Simulation summary

Formula, Space group, Theory, Result
orthorhombic Ba₂DyCu₄O₈, Cmmm, r²SCAN, shortest Cu–O bond length 1.82 Å; shortest Dy–O bond length 2.39 Å; shortest Ba–O bond length 2.74 Å
tetragonal TaNb₅W₂, I4/mmm, r²SCAN, shortest Nb–W bond length 2.79 Å; smallest niobium–niobium separation d_min 2.86 Å; shortest Ta–Nb bond length 2.86 Å